## monoclinic ZrO₂ in P2₁/c, copper-for-zirconium substitution (CuZr), charge -2, spin 1/2, about C1 symmetry, nucleus: Zr with 7 O at 2.01 to 2.31 Å, 3.6 Å from the atom with the most spin
PBEsol on HSE06 geometries results
remark: hardly checked against measurements for such a metal; the isotropic part is numerically unsure by about 3 MHz; the isotropic part lacks core polarization
isotropic hyperfine parameter a for zirconium-91: -8.92 MHz

## HfZrO₄ in Pc, germanium-for-hafnium substitution (GeHf), polar orthorhombic phase, Hf and Zr in alternate (001) planes, charge +1, spin 1/2, about C1 symmetry, nucleus: Zr with 7 O at 2.01 to 2.39 Å, 2.39 Å from the atom with the most spin
DD-PBE0 on HSE06 geometries results
remark: the isotropic part is numerically unsure by about 3 MHz; the isotropic part lacks core polarization
isotropic hyperfine parameter a for zirconium-91: 3.10 MHz